With r2SCAN meta-GGA, we obtain for H interstitial in amorphous In-Ga-O (In:Ga = 3:1) (S8 (180-atom structural model)) (remark: a learned potential made the glass; not checked against measurements; the RPA puts such levels lower in energy; the trap may ionise in a larger cell) an energy of the conduction band minimum relative to the (+1/-1) transition level, between each charge state's most favourable site of -1.02 eV.
Calculations on a surface Zn atom (bonded to 4 O; 2.6 Å below the adsorbate-free surface's top heavy atom; one of 2 alike) beside reacted SiMe3Cl (split into C3H9Si (on O) and Cl (on In)) on amorphous InGaZnO4 with 6.9 OH per nm² (coverage 0.86 per nm²) with HSE06 ΔSCF on r2SCAN+rVV10 geometries (remark: its lab check passed, but had no case like this; one small patch, and a learned potential made the glass; the surface is metastable, as it has a lower form; other products may be lower) yield a Zn 2p3/2 chemical shift referenced to the substrate's own Zn 2p3/2 line of 0.28 eV.
With r2SCAN + SOC, we obtain for Pd3S in Cmcm (structure optimized with r2SCAN, axes chosen so that a > c > b) a (ρ₀λ)_a, constant mean free path of 19.9 ×10⁻¹⁶ Ω m², a b-axis ρ₀λ figure of merit in the constant-mean-free-path approximation of 47.5 ×10⁻¹⁶ Ω m², a ρ₀λ product along c (constant mean free path approximation) of 42.2 ×10⁻¹⁶ Ω m² and a ρλ product (constant mean free path, from the direction-averaged conductivity) of 31.6 ×10⁻¹⁶ Ω m².
Calculations on Zn replacing W at the coherent twin interface with (112) twin plane in W in Im-3m with r2SCAN meta-GGA yield a Q_Bader(Zn), site nearest the fault plane of 0.00 e, a nearest-neighbour distance of Zn at the site closest to the fault plane of 2.754 Å, a Bader charge of Zn far from the fault of 0.01 e, a dNN(Zn) far from the fault of 2.766 Å and a defect relaxation volume away from the fault, in the bulk-like region of -1.7 Å3.
Calculations on B substituting for Al paired with O substituting for N at the 180° domain wall on (10-10) in wurtzite AlN (IDB*, zigzag orientation, q = +1, defect components at r1 = (0.333, 0.667, 0) and r2 = (0.333, 0.667, -0.5) (non-polar parent cell), wall cross-section 93 Å² per defect) with PBEsol on r2SCAN+rVV10 geometries (remark: not checked against measurements; uncorrected for its images' field, which can attract the wall) yield a binding energy between defect and domain wall, Eb > 0 for attraction of -0.002 eV and an absolute energy difference between the two domains of 0.443 eV.
Calculations on C2H4 adsorbed on the clean NiAl(110) surface (molecular adsorbate, areal density 1.08 nm⁻²) with r2SCAN+rVV10 yield a substrate deformation energy E_def,sub of 0.35 eV, an adsorbate distortion energy of 0.68 eV, an interaction term of the adsorption energy, with adsorbate and surface in their deformed geometries of -1.66 eV, a nonlocal correlation contribution to the adsorption energy (dispersion) of -0.23 eV, a change in zero-point energy upon adsorption of 0.05 eV and a maximum adsorbate vibrational wavenumber (harmonic approximation) of 3182 cm-1.
With ωB97M-V//ωB97X-D3(BJ), we obtain for gaseous Ge(allyl)Cl3 (name: (allyl)trichlorogermane) a ΔE_relax (cation, neutral geometry → cation geometry) of -0.55 eV.
Calculations on O on N's site next to a vacancy of N in Si2N2O in Cmc21 (in its lowest form at each charge) with HSE06 hybrid DFT (remark: not checked against measurements) yield an algebraically smallest eigenvalue of Pij, the elastic dipole tensor, in the 0 charge state (positive if the crystal expands) of -20.5 eV, an intermediate eigenvalue of the elastic dipole tensor in charge state 0 (positive for lattice expansion) of 0.6 eV and a P1 in the 0 charge state (elastic dipole principal values ordered P1 ≥ P2 ≥ P3, positive for dilatation of the crystal) of 12.7 eV.
With r2SCAN meta-GGA, we obtain for a freestanding [110]-oriented nanowire, 0.93 nm in diameter, of NbP in I41md (longitudinal transport at 300 K, one 20-atom Nb10P10 unit per period) (remark: not checked against measurements; partly reconstructed from the ideal cut; magnetic here, unlike the bulk, perhaps spuriously; functionals differ widely on its moments; another spin state competes; the k-mesh may miscount a channel) a conductance in the ballistic limit of 4.30 G₀, a ballistic electrical conductance divided by cross-section area of 0.491 ×10¹⁵ S/m², a Sharvin conductance per unit area relative to the bulk value of 7.43, a conductivity normalised by its bulk value at the same constant τ of 4.14 and a G↑/(G↑ + G↓) in the ballistic limit (↑ = majority spin) of 59 %.
With transition-state theory on RPBE with r2SCAN+rVV10's prefactor, we obtain for a Ta adatom on Cu(100) (remark: the same calculation in r2SCAN+rVV10 missed its lab check on barriers; functionals disagree on its spin; the prefactor is assumed, and may be tenfold off) a single-path rate of place exchange between adatom and surface atom at 25 °C of 130000 s⁻¹, a single-path rate of place exchange between adatom and surface atom at 100 °C of 3.7e+06 s⁻¹, a single-path rate of place exchange between adatom and surface atom at 250 °C of 1.7e+08 s⁻¹ and a single-path rate of place exchange between adatom and surface atom at 400 °C of 1.4e+09 s⁻¹.
With HSE06 (partly with r2SCAN force constants) + T-matrix and Boltzmann transport, we obtain for carbon on the hafnium site in monoclinic HfO2 in P21/c (neutral, off-site C, vacancy–interstitial-like, defect concentration 1×10²⁰ cm⁻³) (remark: the same calculation in r2SCAN missed its lab check; the host's anharmonic force constants fit less well than usual) a mean phonon-defect scattering rate at 1.5 THz (force-constant perturbation only) of 16 ns⁻¹, a mean phonon-defect scattering rate at 2 THz (force-constant perturbation only) of 63 ns⁻¹, a mean phonon-defect scattering rate at 3 THz (force-constant perturbation only) of 120 ns⁻¹, a mean phonon-defect scattering rate at 4 THz (force-constant perturbation only) of 110 ns⁻¹, a mean phonon-defect scattering rate at 6 THz (force-constant perturbation only) of 140 ns⁻¹ and a mean phonon-defect scattering rate at 8 THz (force-constant perturbation only) of 140 ns⁻¹.
Calculations on hydrogen interstitial at the As-core 90-degree Shockley partial in GaAs in F-43m (Burgers vector 1/6⟨112⟩, line along ⟨110⟩, glide plane (111), core structure: glide set, with the double-period reconstruction, one defect per 16.0 Å of line) with HSE06 on r2SCAN geometries (remark: not checked against measurements) yield a ground-state charge of the core-segregated defect with EF at the middle of the band gap of -1 e, a ground-state charge of the defect in bulk material away from the dislocation, EF at the middle of the band gap of 1 e and a +1/-1 charge-state transition energy in the bulk crystal, away from the dislocation, referenced to the bulk valence band edge of 0.91 eV.
Calculations on BH2OC(CH3)(CHC(CH3)(O)) adsorbed on the Ir (111) facet with optB88-vdW//rev-vdW-DF2 (remark: the same calculation in rev-vdW-DF2 missed its lab check on binding energies; some starts fell apart, so it may be short-lived) yield a ΔG of adsorption at 200 °C and a pressure of 10 Pa, harmonic adsorbate model of -0.54 eV, a ΔG of adsorption at 300 °C and a pressure of 10 Pa, harmonic adsorbate model of -0.24 eV and a ΔG of adsorption at 400 °C and a pressure of 10 Pa, harmonic adsorbate model of 0.05 eV.
Calculations on the band of the bend of OH bonded to two Al and Hf (the lower in wavenumber of 2 such; 2 modes per cell) at the reacting site before the step O-H* + O-HfCl3* → (O)2HfCl2* + HCl (earlier: HfCl4 binds at O-H and loses Cl as HCl) on hydroxylated α-Al2O3(0001) (15.3 bridging OH/nm²) (supercell cross-section 1.4 nm²) with DFT (PBEsol) (remark: not checked against measurements; rough, from few k-points) yield a total in-plane IR intensity per cell (both components added) of 730 km/mol.
Calculations on one CO2 molecule in methylated silica glass (SiCOH) with three Si atoms per methyl group (simulation cell Si30C10O55H30) (diffusion bottleneck in a single cell, Si11O11 ring, centred 1.64 Å from the closest atom of the pristine glass, closest contact O···H at 2.38 Å) with r2SCAN+rVV10 (remark: not checked against measurements; the glass is a bond-switching model) yield an activation energy for permeation, from the gas phase to the top of the easiest path through the glass of 0.22 eV, an Ea for diffusion (highest transition state on the easiest route through the glass vs. the most stable site) of 0.65 eV and a zero-point energy correction to the permeation barrier of 0.03 eV.
Calculations on the aqueous [La(C3H2O4)(H2O)8]⁺ ion (capped square antiprismatic, singlet, ligand bound by 1 carboxyl O; ligand, in any protonation state: malonate) with B3LYP-D4/C-PCM with no outer waters yield an O–H bond length of the H with the most positive partial charge of 0.970 Å, an E_ZPE of 645.5 kJ/mol and a coordination number of La of 9.